Simulation summary

At the r2SCAN level, TbAlB₄ (P6/mmm) shows a phonon-limited resistivity at 300 K along the most conductive direction (r2SCAN) of 13.14 μΩ-cm.

According to a learned potential, Reuss's bound at 300 K, on a structure that the potential relaxed and DFT didn't, Cu6Mn13Al5Te24 (C222) has a Reuss bulk modulus at 300 K from a machine-learning interatomic potential of 47.1 GPa.

According to r2SCAN+rVV10, the (0001) surface of In2Sn (P-3m1) has a surface formation energy of 0.49 J/m².

At the r2SCAN level, Pd₆ZnBi (001) (P4/mmm) shows a surface formation energy of 1.19 J/m².

According to r2SCAN+rVV10, Rb₂PrSbSe₄ (101) (P2₁/m) (remark: 4f levels left out) has an ionization potential (IP) of 4.30 eV.

According to HSE06+D3, RbNaSnSbBr (R3m) has a calculated electronic band gap of 1.71 eV.

According to strained cells' levels (r2SCAN, without spin-orbit coupling), ScGeAsTe4 (Pnma) (temperature: 900, bands: hse06, carriers: holes, doping: 19) has a DP constant for holes of 3.4 eV.

At the Boltzmann equation in PET-MAD, on a structure that the potential relaxed and DFT didn't level, PbSn₂TeSe₂ (Pnma) (temperature: 300) shows a MLIP-BTE fraction of phonon thermal conductivity arising from intermode tunneling at 300 K of 16.92 %, a 4-phonon scattering normalised by total scattering for heat-transporting modes at 300 K (phonon Boltzmann equation, MLFF) of 11.6 %, a cutoff MFP giving half of the total lattice thermal conductivity at 300 K by the BTE with a machine-learned force field of 12.0 nm, a lattice thermal conductivity κa at 300 K (Boltzmann transport, ML potential) of 0.37 W/(m·K), a lattice thermal conductivity along the b axis at 300 K from the Boltzmann transport equation with a machine-learning potential of 1.58 W/(m·K) and a c-axis lattice thermal conductivity at 300 K from the Boltzmann transport equation with a machine-learned potential of 0.79 W/(m·K).

According to r2SCAN+rVV10, CsScP₂Se₆ (P312) has a total magnetic moment per atom of 0.00 μB/atom.

At the r2SCAN level, Sc₃InS₆ (R3) shows a total magnetic moment per atom of 0.00 μB/atom.

At the r2SCANh level, Bi₃TaO₇ (Cmcm) (remark: without LO-TO splitting) shows a highest phonon wavenumber at q = 0 (without LO–TO splitting) of 880 1/cm.

At the r2SCAN+rVV10 level, LiIn₂Al₃S₈ (R3m) shows a density of 3.48 g/cc, a ΔE vs. competing phases of 8 meV atom⁻¹ and a crystal binding energy relative to isolated atoms of 4.19 eV per atom.

At the r2SCAN level, SiS₂ (112) (I4₁22) shows a surface formation energy of 0.28 J/m².

According to GW (G0W0 from r2SCAN), Ba2PI (R-3m) has a calculated electronic band gap of 2.36 eV.

At the DD-r2SCANH with spin-orbit coupling level, CdGa₄ON₄ (R3m) shows a lowest direct band-to-band transition energy minus band gap in DD-r2SCANH of 0.00 eV.

At the r2SCAN with the gap of HSE06, with independent particles level, AlBO₃ (P2₁/c) shows a maximum principal long-wavelength index of refraction of 1.71 and an effective single-oscillator energy of 16.2 eV.